Calculated properties

fourth transition state in the aqueous cleavage of the Si-Si bond of Si(SiH3)(OH)2-SiH3 (a cluster model of silicon) by HF2⁻, 4 further explicit waters, etchant at 1 mol/L, associative path; at this point: 3 H transfers
functional: ωB97M-V/SMD//B3LYP-D4
intrinsic atomic orbital charge on the central Si: 1.56 e
intrinsic atomic orbital charge on the leaving Si: -0.11 e

third intermediate in the aqueous cleavage of the Si-Si bond of Si(OH)3-SiF3 (a cluster model of silicon) by OH⁻, 3 further explicit waters, etchant at 1 mol/L, associative path; at this point: with the bond broken and a new group on the center
functional: ωB97M-V/SMD//B3LYP-D4
intrinsic atomic orbital charge on the central Si: 1.88 e
intrinsic atomic orbital charge on the leaving Si: 1.03 e

second intermediate in the aqueous cleavage of the Si-Si bond of SiF3-SiH2PH2 (a cluster model of phosphorus-doped silicon) by OH⁻, 3 further explicit waters, etchant at 1 mol/L, associative path; at this point: with the bond broken and a new group on the center
functional: ωB97M-V/SMD//B3LYP-D4
intrinsic atomic orbital charge on the central Si: 2.12 e
intrinsic atomic orbital charge on the leaving Si: -0.22 e
Si-O Wiberg bond order (new bond): 0.90

third saddle point along the reaction coordinate for Si–Ge cleavage by OH⁻ in water (SiGe modeled as a SiH2(GeH3)-GeH3 cluster), 4 further explicit waters, etchant at 1 mol/L, associative path; at this point: H transfer
functional: ωB97M-V/SMD//B3LYP-D4
intrinsic atomic orbital charge on the central Si: 0.89 e
intrinsic atomic orbital charge on the leaving Ge: -0.10 e

the third transition state in the aqueous cleavage of the Si-As bond of SiH2(OH)-AsH2 (a cluster model of arsenic-doped silicon) by OH⁻ with N(CH3)4⁺, 3 further explicit waters, etchant at 1 mol/L, its parts already together, associative path; at this point: H transfer
functional: ωB97M-V/SMD//B3LYP-D4
intrinsic atomic orbital charge on the central Si: 1.35 e
intrinsic atomic orbital charge on the leaving As: -0.44 e

third TS in breaking the Si-Si bond of the silicon model cluster Si(SiH3)2(OH)-SiH3 with OH⁻ ions in water, 4 further explicit waters, etchant at 1 mol/L, associative path; at this point: H transfer
functional: ωB97M-V/SMD//B3LYP-D4
intrinsic atomic orbital charge on the central Si: 1.04 e
intrinsic atomic orbital charge on the leaving Si: -0.03 e

second intermediate in the aqueous cleavage of the Si-H bond of SiH-H on an edge of a ten-atom cage cut from silicon and capped with H, as on a (100) face (a cluster model of silicon) by OH⁻ with N(CH3)4⁺, 3 further explicit waters, etchant at 1 mol/L, its parts already together, associative path; at this point: with the bond broken and a new group on the center
functional: ωB97M-V/SMD//B3LYP-D4
intrinsic atomic orbital charge on the central Si: 0.73 e
intrinsic atomic orbital charge on the leaving H: -0.49 e
Si-O Wiberg bond order (new bond): 0.78

third transition state in the aqueous cleavage of the Si-Ge bond of Si(OH)-Ge at a corner of a ten-atom cage cut from silicon and capped with H, as on a (111) face, with Si elsewhere (a cluster model of SiGe) by F⁻, 3 further explicit waters, etchant at 1 mol/L, associative path; at this point: H transfer
functional: ωB97M-V/SMD//B3LYP-D4
intrinsic atomic orbital charge on the central Si: 1.15 e
intrinsic atomic orbital charge on the leaving Ge: -0.17 e

the third transition state in the aqueous cleavage of the Si-Si bond of SiF3-SiH2CH3 (a cluster model of carbon-doped silicon) by OH⁻, 3 further explicit waters, etchant at 1 mol/L, associative path; at this point: 2 H transfers
functional: ωB97M-V/SMD//B3LYP-D4
intrinsic atomic orbital charge on the central Si: 2.07 e
intrinsic atomic orbital charge on the leaving Si: 0.03 e

second intermediate in the aqueous cleavage of the Si-Si bond of SiH(OH)-SiH2 in the ring SiH(OH)(SiH2)5 (a cluster model of amorphous silicon) by OH⁻, 3 further explicit waters, etchant at 1 mol/L, associative path; at this point: with the bond broken and a new group on the center
functional: ωB97M-V/SMD//B3LYP-D4
intrinsic atomic orbital charge on the central Si: 1.23 e
intrinsic atomic orbital charge on the leaving Si: -0.32 e

third transition state in the aqueous cleavage of the Si-Si bond of Si(OH)3-Si(OH)3 (a cluster model of silicon) by HF, 3 further explicit waters, etchant at 1 mol/L, associative path; at this point: 2 H transfers
functional: ωB97M-V/SMD//B3LYP-D4
intrinsic atomic orbital charge on the central Si: 2.00 e
intrinsic atomic orbital charge on the leaving Si: 1.13 e

intermediate of hydrolytic Si-Ge bond cleavage by water in SiH2(GeH3)-GeH3 (SiGe cluster) in aqueous solution, 4 further explicit waters, in pure water, direct path with no adduct; at this point: with the bond broken and a new group on the center
functional: ωB97M-V/SMD//B3LYP-D4
intrinsic atomic orbital charge on the central Si: 0.89 e
intrinsic atomic orbital charge on the leaving Ge: -0.33 e
Si-O Wiberg bond order (new bond): 0.74

third transition state in the aqueous cleavage of the Si-Ge bond of Si(OH)2-Ge on an edge of a ten-atom cage cut from silicon and capped with H, as on a (100) face, with Si elsewhere (a cluster model of SiGe) by water, 3 further explicit waters, in pure water, associative path; at this point: 2 H transfers
functional: ωB97M-V/SMD//B3LYP-D4
intrinsic atomic orbital charge on the central Si: 1.59 e
intrinsic atomic orbital charge on the leaving Ge: -0.40 e

third intermediate in breaking the Si-Ge bond of the SiGe model cluster Si(OH)F2-GeH3 with HF2⁻ ions in water, 3 further explicit waters, etchant at 1 mol/L, associative path; at this point: with the bond broken and a new group on the center
functional: ωB97M-V/SMD//B3LYP-D4
intrinsic atomic orbital charge on the central Si: 2.08 e
intrinsic atomic orbital charge on the leaving Ge: -0.37 e

the second intermediate in the aqueous cleavage of the Si-Ge bond of Si(GeH3)(OH)2-GeH3 (a cluster model of SiGe) by OH⁻, 1 further explicit water, etchant at 1 mol/L, associative path; at this point: with the bond broken and a new group on the center
functional: ωB97M-V/SMD//B3LYP-D4
intrinsic atomic orbital charge on the central Si: 1.59 e
intrinsic atomic orbital charge on the leaving Ge: -0.38 e

second intermediate in the aqueous cleavage of the Si-H bond of Si(OH)3-H by NH2O⁻, 3 further explicit waters, etchant at 1 mol/L, associative path; at this point: with the bond broken and a new group on the center
functional: ωB97M-V/SMD//B3LYP-D4
intrinsic atomic orbital charge on the central Si: 1.93 e
intrinsic atomic orbital charge on the leaving H: -0.53 e

the fifth intermediate in the aqueous cleavage of the Si-Si bond of SiF3-SiH3 (a cluster model of silicon) by NH2O⁻, 3 further explicit waters, etchant at 1 mol/L, associative path; at this point: with the bond broken and a new group on the center
functional: ωB97M-V/SMD//B3LYP-D4
intrinsic atomic orbital charge on the central Si: 2.01 e
intrinsic atomic orbital charge on the leaving Si: -0.28 e

third saddle point along the reaction coordinate for Si–Ge cleavage by HF2⁻ in water (SiGe modeled as a Si(OH)3-Ge(GeH3)3 cluster), 3 further explicit waters, etchant at 1 mol/L, associative path; at this point: 3 H transfers
functional: ωB97M-V/SMD//B3LYP-D4
intrinsic atomic orbital charge on the central Si: 1.96 e
intrinsic atomic orbital charge on the leaving Ge: -0.26 e